Calculated properties

| formula | symmetry | case | functional | remark | result |
|---|---|---|---|---|---|
| [Ti(OH)₄(H₂O)₂](aq) + C₇H₆O₃ ⇌ [Ti(C₇H₄O₃)(OH)₂(H₂O)₂](aq) + 2 H₂O | - | ligand, in any protonation state: salicylate | PBE0-D3(BJ)/SMD//B3LYP-D4 with 12 explicit outer waters | not checked against measurements, and ωB97M-V/SMD's mean absolute error on binding constants is 1.8 log units | decadic logarithm of Keq at 25 °C 10.2 |
| diamond cubic Si | Fd-3m | Au on Si's site, charge 0, spin 1/2, about C1 symmetry, nucleus: Si with 3 Si at 2.30 to 2.36 Å and 1 Au at 2.38 Å, 3.95 Å from the atom with the most spin | PBEsol on HSE06 geometries | not the lowest state that a search found; the ground state is unsure | local spin population from Voronoi analysis 0.030 electrons |
| (0001)-oriented 4H-SiC with a single OH attached to every outermost silicon atom | - | Br atom (bonded to Hf; accepting an H bond from O; one of 4 alike) of intact adsorbed HfBr4, coverage 1.02 per nm² | r2SCAN+rVV10 | an idealized termination | interatomic distance between bonded Br and Hf atoms 2.61 Å; d(H···A) of the H-bond accepted from O 2.74 Å; perpendicular height above the outermost heavy atom of the adsorbate-free substrate 2.7 Å |
| gas-phase oxidative addition Ir(MeCp) + HCl → IrH(MeCp)Cl | - | - | ωB97X-D3(BJ) | - | ΔS_rxn at 298 K and 1 bar -159.0 J/(mol K); zero-point energy correction to the reaction enthalpy 12.2 kJ mol⁻¹ |
| amorphous SiO2 with 4.1 OH per nm² | - | surface Si atom (bonded to 3 O, and to F of the adsorbate; 3.6 Å below the adsorbate-free surface's top heavy atom) beside reacted WF6 (split into F5W (on O) and F (on Si)), coverage 0.69 per nm² | r2SCAN+rVV10 | one small patch, and a learned potential made the glass; the surface is metastable, as it has a lower form; other products may be lower | d_min(Si–O) 1.60 Å; max. Si-O bond distance 1.61 Å; r(Si_surf–F_ads) 1.59 Å |
| wurtzite CoO(0001) with 5.7 bridging OH per nm² (a model of cobalt's native oxide) versus methylated amorphous SiO2 (a model of SiOCH), with 2.8 Si-CH3 and 1.4 OH per nm² | - | initial uptake of bis(ethylcyclopentadienyl)ruthenium with no inhibitor, precursor at 10 Pa | transition-state theory on HSE06-D3(BJ)//r2SCAN+rVV10 (no better than guessing on published processes) | r2SCAN+rVV10 missed its lab check on sticking probabilities; first steps on ideal surfaces, not a film's selectivity; one patch of a glass that a learned potential made; the limits are for a further step that takes 1 s or no time; the slab may have a lower form; this approach missed its lab check on selectivity; uptake on SiOCH may be too high; uptake on oxidised Co may be too high | lower limit of log10 of the uptake rate on oxidised Co over that on SiOCH at 150 °C 12.6; upper limit of log10 of the uptake rate on oxidised Co over that on SiOCH at 150 °C 15.9 |
| Al(C₂H₅)F adsorbate on Al₃Ta(110), Al-terminated | - | - | optB88-vdW//rev-vdW-DF2 | the same calculation in rev-vdW-DF2 missed its lab check | formation energy (reference phases: Al(s), CH₄(g), HF(g), H₂(g)) -1.20 eV |
| reaction Al(CH3CH(CH2)CH3)2(EtCp)* → Al(CH3CH(CH2)CH3)2* + (EtCp)* on Al/Ir-terminated IrAl(110) | - | - | optB88-vdW//rev-vdW-DF2 | the same calculation in rev-vdW-DF2 missed its lab check; no saddle was found on the path | E_max(proposed path) − E(adsorbed reactant) 0.34 eV; maximum energy along the proposed reaction path, relative to the gas-phase reactant -2.77 eV |